[r2SCAN+rVV10] bare TiN(100), N atom (in H3N2; bonded to H and N, and to Ti of the surface) of the adsorbed product of the step N2H4 → NHNH2* + H* (N2H4 dissociates at a bond to H), coverage 0.86 per nm² (remark: the program warned about the relaxation's electronic state; the product may have lower forms): bond length N-H = 1.02 Å, bond length N-N = 1.45 Å, bond length N-Ti (to the surface) = 2.01 Å, height above the adsorbate-free surface's top heavy atom = 2.0 Å
[r2SCAN+rVV10] 0.5 ML O(3-fold hollow)/W(110)-(2×1), N atom (in H3N2; bonded to 2 H and N, and to W of the surface) of the adsorbed product of the step N2H4 → NHNH2* + H* (N2H4 dissociates at a bond to H), θ = 0.88 nm⁻² (remark: the product may have lower forms): bond length N-H = 1.02 Å, bond length N-N = 1.44 Å, bond length N-W (to the surface) = 2.28 Å, height above the adsorbate-free surface's top heavy atom = 0.9 Å
[r2SCAN+rVV10] AlN(10-10), with one NH2 on each top Al and one H on each top N, surface N atom (bonded to 2 H and Al, and to In of the adsorbate; accepting an H bond from N, donating 2 H bonds to N; 0.1 Å above the adsorbate-free surface's top heavy atom) beside intact adsorbed InMe3, coverage 1.08 per nm²: bond length N-H = 1.02 Å, bond length N-Al = 1.88 Å, bond length N-In (to the adsorbate) = 2.38 Å, hydrogen-bond length from H to its acceptor (accepted from N) = 2.40 Å, shortest hydrogen-bond length from H to its acceptor (donated to N) = 2.33 Å
[r2SCAN+rVV10] α-cristobalite SiO2(101) with 4.9 single silanols per nm², N atom (in C4H12NOSi; bonded to H, C and Si; accepting an H bond from O, donating an H bond to O) of the adsorbed product of the step O-SiH2(NHtBu)* + OH → O-SiH(NHtBu)(OH)* + H (earlier: SiH2(NHtBu)2 binds at O-H and loses NHtBu as tBuNH2), coverage 0.61 per nm² (remark: the product may have lower forms): bond length N-H = 1.02 Å, bond length N-C = 1.49 Å, bond length N-Si = 1.74 Å, hydrogen-bond length from H to its acceptor (accepted from O) = 1.70 Å, hydrogen-bond length from H to its acceptor (donated to O) = 2.16 Å, height above the adsorbate-free surface's top heavy atom = 1.3 Å
[r2SCAN+rVV10] bare Cu(110), N atom (in NH2; bonded to 2 H, and to 2 Cu of the surface; one of 2 alike) of the adsorbed product of the step N2H4 → NH2* + NH2* (N2H4 dissociates at its N-N bond), coverage 0.93 per nm² (remark: the product may have lower forms): bond length N-H = 1.01 Å, shortest bond length N-Cu (to the surface) = 1.93 Å, longest bond length N-Cu (to the surface) = 1.94 Å, height above the adsorbate-free surface's top heavy atom = 1.5 Å
[r2SCAN+rVV10] bare GaN(10-10), surface N atom (bonded to H and 3 Ga; level with the adsorbate-free surface's top heavy atom) beside the adsorbed product of the step H2 → H* + H* (H2 dissociates at a bond to H), coverage 1.01 per nm² (remark: the product may have lower forms): bond length N-H = 1.02 Å, shortest bond length N-Ga = 1.93 Å, longest bond length N-Ga = 1.98 Å
[r2SCAN+rVV10] β-Si3N4(0001) with 6.0 NH2 and 6.0 NH per nm², N atom (in NH; bonded to H, and to N of the surface; accepting an H bond from N) of reacted atomic N (turned into NH (with H from the slab, on N)), coverage 0.67 per nm² (remark: other products may be lower): bond length N-H = 1.02 Å, bond length N-N (to the surface) = 1.35 Å, hydrogen-bond length from H to its acceptor (accepted from N) = 2.11 Å, height above the adsorbate-free surface's top heavy atom = 0.9 Å